{"compound": "monoclinic zirconia", "system": "(H_i + La_Zr) complex, charge +1, spin 1/2, about C1 symmetry, nucleus: Zr with 7 O at 2.03 to 2.45 Å, 2.06 Å from the atom with the most spin", "method": "HSE06", "remark": "a lower, rearranged state exists; the isotropic part is numerically unsure by about 3 MHz; the isotropic part lacks core polarization", "smallest-magnitude principal value of the ⁹¹Zr hyperfine tensor [MHz]": 12.8, "A(⁹¹Zr) principal value (middle in magnitude) [MHz]": 14.4, "⁹¹Zr principal hyperfine coupling constant of largest magnitude [MHz]": 16.2}
{"compound": "HZO (HfZrO4)", "space_group": "#7", "system": "(Y_Hf + Sc_Hf) complex, polar orthorhombic phase, Hf and Zr in alternate (001) planes, charge -1, spin 1/2, about C1 symmetry, nucleus: Zr with 7 O at 2.04 to 2.24 Å, 2.14 Å from the atom with the most spin", "method": "HSE06", "remark": "this charge is never the stable one; the isotropic part is numerically unsure by about 3 MHz; the isotropic part lacks core polarization", "smallest-magnitude principal value of the ⁹¹Zr hyperfine tensor [MHz]": 6.79, "A(⁹¹Zr) principal value (middle in magnitude) [MHz]": 7.37, "⁹¹Zr principal hyperfine coupling constant of largest magnitude [MHz]": 8.18}